Simulation summary

Within r2SCAN+rVV10, BaRhIrSb2 (space group I-4m2) is found to have a computed band gap of 0.00 eV.

ThBeP2 (space group I-42d) was studied in HSE, where its computed band gap equals 0.00 eV.

LaRu3C (space group Pm-3m) was studied in r²SCAN, where its computed band gap equals 0.00 eV.

Within HSE, Pb(HF2)F (space group P21/m) is found to have a computed band gap of 5.78 eV.

Th2N2Te (space group P-3m1) was studied in HSE, where its computed band gap equals 1.43 eV.

KZr2S2 (space group R-3m) (no spin) was studied in r²SCAN, where its computed band gap equals 0.00 eV.

Within DD-r2SCANH, Be4Al5B11O28 (space group P2) is found to have a computed band gap of 11.29 eV.

Li3VS4 (space group P-43m) was studied in HSE, where its computed band gap equals 2.98 eV.